DFT results

LiLa2NbO6 [P21/c] was studied in DFT-LDA (remark: doubtful), where its direction-averaged hole mass mh (harmonic mean) equals 1.438 m0.

Ba4TeO3 [Pm-3m] was studied in DFT-LDA, where its direction-averaged hole mass mh (harmonic mean) equals 0.599 m0.

CaSiF6 [R-3] was studied in vdW-DF3-opt1 (remark: doubtful), where its direction-averaged hole mass mh (harmonic mean) equals 7.200 m0.

Within r²SCAN+D3(BJ)-ATM, ordered Zn0.5Cd0.5AlI4 [P1] (remark: doubtful) is found to have a direction-averaged hole mass mh (harmonic mean) of 1.849 m0.